At the DFT-r2SCAN level, SmScGe (No. 139) shows a volume of 24.1 A^3/atom. According to DFT-r2SCAN, Cs2Pu3O8(SeO3)2 (No. 2) has a net spin moment of 0.29 μB/atom. According to DFT-r2SCAN, Y5MgRu4 (No. 123) has an ε_2 at 3 eV excluding the intraband (Drude) term of 10 and an ε_2 at 5 eV excluding the intraband (Drude) term of 7.7. At the r2SCAN+rVV10 shifted to the HSE06 gap level, Rb3Ta2NCl10 (No. 139) shows a long-wavelength refractive index of 1.86, a high-frequency dielectric constant of 3.46, a 589 nm refractive index of 1.93, an optical birefringence (λ → ∞) of 0.108, a Δn at 589 nm of 0.146 and a V-number of 17.